LaRh2B in P6222, #180
functional: DFT-r2SCAN
B 2p orbital occupancy per atom: 2.3
occupied B 2p band centre relative to E_F: -3.42 eV

V4Rh5As5 in I-4
functional: DFT-r2SCAN
V 3d orbital occupancy per atom: 3.8
mean energy of the filled vanadium 3d states measured from the valence band edge: -1.78 eV
Rh 4d orbital occupancy per atom: 8.3
mean energy of the filled rhodium 4d states measured from the valence band edge: -3.22 eV
As 4s orbital occupancy per atom: 1.6
mean energy of the filled arsenic 4s states measured from the valence band edge: -11.46 eV

Y2Al2Sn in Cmmm, #65
functional: DFT-r2SCAN
Y 4d orbital occupancy per atom: 2.3
occupied Y 4d band centre relative to E_F: -2.15 eV
Al 3p orbital occupancy per atom: 2.2
occupied Al 3p band centre relative to E_F: -2.91 eV
Sn 5s orbital occupancy per atom: 1.3
occupied Sn 5s band centre relative to E_F: -7.77 eV

Bi2ZnF12 in P-1, #2
functional: r2SCAN+rVV10
F 2p orbital occupancy per atom: 5.6
mean energy of the filled fluorine 2p states measured from the valence band edge: -1.54 eV

CeCuCd in P-62m, #189
functional: DFT-r2SCAN
Ce 5d orbital occupancy per atom: 2.5
occupied Ce 5d band centre relative to E_F: -1.88 eV
Ce 4f orbital occupancy per atom: 1.2
occupied Ce 4f band centre relative to E_F: -0.28 eV
Cu 3d orbital occupancy per atom: 9.7
occupied Cu 3d band centre relative to E_F: -3.19 eV

Pd8AuGa2 in Immm, #71
functional: DFT-r2SCAN
Pd 4d orbital occupancy per atom: 9.3
occupied Pd 4d band centre relative to E_F: -2.47 eV
Au 5d orbital occupancy per atom: 9.7
occupied Au 5d band centre relative to E_F: -4.22 eV
Ga 4s orbital occupancy per atom: 1.1
occupied Ga 4s band centre relative to E_F: -7.01 eV

Rb4Ce3PuS8 in R-3m, #166
functional: r2SCAN+rVV10
Pu 5f orbital occupancy per atom: 5.3
mean energy of the filled plutonium 5f states measured from the valence band edge: -1.17 eV
S 3p orbital occupancy per atom: 4.8
mean energy of the filled sulfur 3p states measured from the valence band edge: -3.08 eV

La3Sc4Ga4 in Immm, #71
functional: DFT-r2SCAN
La 5d orbital occupancy per atom: 2.2
occupied La 5d band centre relative to E_F: -1.63 eV
La 4f orbital occupancy per atom: 0.1
occupied La 4f band centre relative to E_F: -1.02 eV
Sc 3d orbital occupancy per atom: 1.7
occupied Sc 3d band centre relative to E_F: -1.24 eV

Ru9Zn7Sb8 in Fm-3m, #225
functional: DFT-r2SCAN
Ru 4d orbital occupancy per atom: 7.8
occupied Ru 4d band centre relative to E_F: -2.04 eV
Zn 3d orbital occupancy per atom: 9.9
occupied Zn 3d band centre relative to E_F: -7.24 eV
Sb 5s orbital occupancy per atom: 1.6
occupied Sb 5s band centre relative to E_F: -9.77 eV

NbSn in P213
functional: DFT-r2SCAN
Nb 4d orbital occupancy per atom: 4.4
occupied Nb 4d band centre relative to E_F: -1.85 eV
Sn 5s orbital occupancy per atom: 1.3
occupied Sn 5s band centre relative to E_F: -7.65 eV
Sn 5p orbital occupancy per atom: 2.7
occupied Sn 5p band centre relative to E_F: -2.91 eV

La2Ni3Ga5 in Ibam, #72
functional: DFT-r2SCAN
La 5d orbital occupancy per atom: 2.3
occupied La 5d band centre relative to E_F: -2.53 eV
La 4f orbital occupancy per atom: 0.2
occupied La 4f band centre relative to E_F: -1.62 eV
Ni 3d orbital occupancy per atom: 8.8
occupied Ni 3d band centre relative to E_F: -1.84 eV

Pd3Ga2Al8 in Cmmm, #65
functional: DFT-r2SCAN
Al 3p orbital occupancy per atom: 2.0
occupied Al 3p band centre relative to E_F: -4.28 eV